Computed values

crystal; space group; system; theory; result; measured
Bi5AsSe3Te3; #156; biaxial ε∥ = +3%, (0001) plane; PBE+D3(BJ); "length of lattice vector a 4.370 angstrom; lattice parameter c 22.10 angstrom; theoretical density 7.902 g/cm^3; mean nearest-neighbour (NN) spacing 2.991 angstrom; shortest Se–X distance (X in the first shell) 2.798 angstrom; distance from selenium to the furthest atom in its first coordination sphere 3.117 angstrom"; -
YScAlN3; #156; -; PBE; "elastic stiffness constant C33 412.5 GPa; elastic stiffness constant C44 115.0 GPa; mh* (harmonic average over directions) 0.423 m_e"; -
Pb2TaSnO6; #123; -; PBE; mean atomic volume 14.3 Å^3/atom; -
C15 TaV2; -; -0.8% uniaxial strain parallel to [111]; PBEsol; "length of lattice vector a 7.049 angstrom; theoretical density 10.73 g/cm^3; mean nearest-neighbour (NN) spacing 2.624 angstrom; shortest Ta–X distance (X in the first shell) 2.907 angstrom; distance from tantalum to the furthest atom in its first coordination sphere 3.059 angstrom; average strain perpendicular to the loading direction 0.342 %"; unstrained TaV2 (MgCu2 type, Fd-3m): a = 7.16 Å (neutron diffraction)